Calculated properties

wurtzite GaN (space group P63mc), Al on Ga's site next to Mn on Ga's site, charge -1, spin 5/2, about C1 symmetry, nucleus: Ga with 4 N at 1.90 to 1.96 Å, 3.2 Å from the atom with the most spin; r2SCAN on HSE06 geometries; e²qQ/h for ⁶⁹Ga -12.3 MHz; ∫(ρ↑ − ρ↓) dV over the atom's Voronoi cell 0.011 electrons
gaseous Hf(NEtMe), name: (ethylmethylamido)hafnium; G0W0@ωB97X-D3(BJ)//ωB97X-D3(BJ) (remark: not checked against measurements); electron binding energy of occupied level 1, numbered downward from the highest with degenerate levels taken together 5.7 eV; electron binding energy of occupied level 2, numbered downward from the highest with degenerate levels taken together 6.2 eV; electron binding energy of occupied level 3, numbered downward from the highest with degenerate levels taken together 6.8 eV; electron binding energy of occupied level 4, numbered downward from the highest with degenerate levels taken together 8.8 eV; electron binding energy of occupied level 5, numbered downward from the highest with degenerate levels taken together 11.3 eV; electron binding energy of occupied level 6, numbered downward from the highest with degenerate levels taken together 12.7 eV
bare Rh(111), band of the wag of NH2 bonded to two Rh (2 modes per cell) at the reacting site after the step N2H4 → NH2* + NH2* (N2H4 dissociates at its N-N bond), 1.0 nm² cell; rev-vdW-DF2 (remark: not checked against measurements; the product may have lower forms); absolute IR intensity A per cell (E-field perpendicular to the surface) 0.0 km/mol
glassy Zn2SiO4, reaction Zn-O + NH3 → Zn-NH2 + H-O of one molecule with one Zn-O bond, at one 2.01 Å bond picked for a low transition state and for a low product, with the attacked Zn bonded to 4 O, and the leaving O to 1 Si and 2 Zn at angles of 94° and 143° to the bond, in the product; r2SCAN+rVV10 (remark: a learned potential made the glass; other bonds change too); Zn–O distance (attacked atom to leaving atom) 2.98 Å; separation between the Zn under attack and the incoming molecule's N 1.90 Å; interatomic distance between the reacting molecule's N and the migrating H 3.40 Å; distance of the transferred hydrogen atom from the leaving oxygen atom 0.99 Å